amorphous In-Ga-Zn oxide (In:Ga:Zn = 5:1:6), O atom (neighbours Zn at 1.86 Å (which has 4 O), Zn at 1.88 Å (4 O), In at 2.03 Å (4 O)), defect-free, quenched sample 5, 1 eV broadening, energy scale calibrated to ZnO's measured peak by LAK with a full core hole on r2SCAN geometries (remark: not checked against measurements; a learned potential made the glass) → O K-edge XANES peak height (absolute cross section, peak 1 of 3) 0.71 Mb, maximum cross-section σ_max of O K-edge absorption peak 2 of 3 0.87 Mb, σ_peak (O K-edge XAS, peak 3 of 3) 0.98 Mb
amorphous indium gallium zinc oxide with an atomic ratio of In:Ga:Zn = 2:3:1, O atom (neighbours Zn at 1.89 Å (which has 4 O), Ga at 2.06 Å (5 O), In at 2.12 Å (6 O), In at 2.14 Å (6 O)), quench 1, defect-free, rearranged to lower energy, 1 eV broadening, energies calibrated to expt. ZnO peak by r2SCAN with a full core hole (remark: not checked against measurements; a learned potential made the glass) → O K-edge XANES peak height (absolute cross section, peak 1 of 4) 1.06 Mb, maximum cross-section σ_max of O K-edge absorption peak 2 of 4 0.73 Mb, σ_peak (O K-edge XAS, peak 3 of 4) 0.82 Mb, photoabsorption cross-section σ at O K-edge peak 4 of 4 0.66 Mb